Calculated properties

An In atom (bonded to 5 O; to 4 O without the defect; 2.63 Å from the defect) at interstitial H (charge -1; as a hydroxyl; nearest metals Zn at 2.2 Å, Zn at 2.3 Å, In at 2.5 Å, In at 2.6 Å and In at 2.7 Å) in amorphous InGaZnO4 generated with a cooling rate of 270 K/ps was studied in LAK on r²SCAN geometries (remark: such values missed their lab check, which had only other elements; a learned potential made the glass; metals trap two of the electrons, and in HSE06 such forms are almost never as stable as charge +1; includes a lasting rearrangement of the glass), where its ¹¹⁵In NQCC (C_Q) equals 269 MHz.